Crystal; Space group; Theory; Remark; ΔE_f [eV atom⁻¹]
BaSr2Al3Ge3H3; R3; DFT (PBE); doubtful: it includes the strain energy of another functional's geometry; -0.49